Simulation summary

* H_i in a-In-Ga-Zn-O (In:Ga:Zn = 5:1:3), 168-atom sample no. 1: HSE06 + transition-state theory with r2SCAN prefactors (remark: a learned potential made the glass; the activation energy is too high, to judge by measurements) log10 of the diffusivity's Arrhenius prefactor in cm²/s (charge +1, 100 to 400 °C) -1.3
* H_i in a-In-Ga-Zn-O (In:Ga:Zn = 2:2:1), 168-atom sample no. 6: HISS + transition-state theory with r2SCAN prefactors (remark: a learned potential made the glass; the activation energy is too high, to judge by measurements; corrected for the glass's own relaxation) log10 of the diffusivity's Arrhenius prefactor in cm²/s (charge +1, 100 to 400 °C) -1.3